Cd<sub>5</sub>OS<sub>4</sub> in I-4m2, No. 119 by r²SCAN -> bulk modulus B<sub>0</sub> 67 GPa